{"compound": "cubic nickel", "space_group": "Fm-3m", "system": "close-packed B-type step (triangular microfacet) on the (111) surface, vicinal model: unreconstructed (553), single-height steps, terrace width = 9.2 Å", "method": "LDA on rescaled PBEsol geometries", "remark": "such dipoles came out smaller than the few measured ones", "step dipole moment per period (positive if it lowers the work function) [D]": 0.160}
{"compound": "cubic titanium nitride", "space_group": "Fm-3m", "system": "open step along [11-2] on the N-terminated (111) surface, (243) vicinal, unreconstructed one-layer step, 8.9 Å wide terraces, next-to-lowest PBEsol energy edge termination at midpoint chemical potentials, least-coordinated N having 2 neighbours, no excess of either element", "method": "r2SCAN+rVV10 on rescaled PBEsol geometries", "remark": "such dipoles came out smaller than the few measured ones", "step dipole moment per period (positive if it lowers the work function) [D]": 0.788}